1. Sn2Bi (space group Fmmm, #69): r²SCAN+rVV10 absorption of a small sphere in water (400 to 700 nm) 5.5 μm²/μm³, absorption of a small sphere in water (700 to 1350 nm) 1.2 μm²/μm³
2. CaAlSi2 (space group Pnma, #62): r2SCAN meta-GGA states at the Fermi level 0.37 per eV per atom
3. Y4SnSbN (space group Cmcm, #63): r²SCAN+rVV10 mean Bader basin volume (Y) 17.1 Å³, mean Bader basin volume (Sn) 44.8 Å³, mean Bader basin volume (Sb) 43.8 Å³, mean Bader basin volume (N) 15.3 Å³
4. YbMn4Cm3O12 (space group Pm): r²SCAN+U volume 11.7 Å³/atom
5. EuBr3·6H2O (space group P2/c, #13): r²SCAN+rVV10 hole mass (at 14° from c) 3.2 m_e, hole mass (at 14° from the normal to the bc plane) 16 m_e, hole mass (along b) 46 m_e
6. PdV2S4 (space group P-1, #2): r2SCAN meta-GGA elastic constant (C24) 15.1 GPa, elastic constant (C25) 7.4 GPa, elastic constant (C26) -14.9 GPa, elastic constant (C34) 19.7 GPa, elastic constant (C35) 22.3 GPa, elastic constant (C36) -0.3 GPa
7. (NH4)2SnCl6 (space group Fm-3m, #225): r²SCAN+rVV10 bulk modulus 22 GPa; vs expt.: bulk modulus 13.6 GPa (single crystal, 292 K, from single-crystal elastic constants)
8. Y2Ni5Ga4 (space group Fmmm): r2SCAN meta-GGA net moment 0.02 μB/atom